DFT results

- α-cristobalite SiO2(101) with 4.9 single silanols per nm², band of the Mg-O stretch of OH2 bonded to Mg (one mode per cell) at the reacting site before the step Mg-O-H* + HfCl4 → Mg-O-HfCl3* + HCl (earlier: MgCp2 binds at O-H and loses Cp as CpH, then H2O replaces the grafted group's Cp with OH, releasing CpH), 1.6 nm² cell: rev-vdW-DF2 (remark: such values missed their lab check in r2SCAN+rVV10; other bonds also changed, which the equation doesn't show; less sure, as it couples to atoms that were held) ω_harm 427 1/cm
- β-Si3N4(0001) with 6.0 NH2 and 6.0 NH per nm², band of the antisymmetric Si-N stretch of N bonded to Hf and two Si (one mode per cell) at the reacting site after the step N-HfCl2(NH2)* + NH3 → N-HfCl(NH2)2* + HCl (earlier: HfCl4 binds at N-H and loses Cl as HCl, then NH3 replaces the grafted group's Cl with NH2, releasing HCl), 1.5 nm² cell: DFT-PBEsol (remark: such values missed their lab check in r2SCAN+rVV10; the product may have lower forms) ω_harm 1066 1/cm